Computed values

Within DFT-r2SCAN, monoclinic Zn₃Cd₃SeSTe₄ [Cm] is found to have a formation energy of -0.61 eV atom⁻¹.

Within r²SCAN+SOC, Ta3W4Mo2 [P-3m1] is found to have a formation energy of -0.08 eV atom⁻¹.

tetragonal WVO₄ [P4̄2₁m] was studied in DFT-HSE06 (remark: doubtful: it includes the strain energy of another functional's geometry), where its formation energy equals -2.17 eV atom⁻¹.

tetragonal YAu₄Sn [P4/mmm] was studied in DFT-HSE06 (remark: doubtful: it includes the strain energy of another functional's geometry), where its formation energy equals -0.46 eV atom⁻¹.

Within optB86b-vdW, orthorhombic SrCaZr₂N₄ [Imma] (remark: doubtful: it includes the strain energy of another functional's geometry) is found to have a formation energy of -1.43 eV atom⁻¹.

trigonal Al₂B₂P₃As [P3m1] was studied in N12 (remark: doubtful: it includes the strain energy of another functional's geometry), where its formation energy equals -0.11 eV atom⁻¹.

Within PET-MAD-S 1.6 (machine-learned potential), trigonal CaPb₂Te₃ [P3̄m1] is found to have a formation energy of -0.97 eV atom⁻¹.

Within DFT-PBEsol, tetragonal RhNi₃ [I4/mmm] is found to have a formation energy of 0.03 eV atom⁻¹.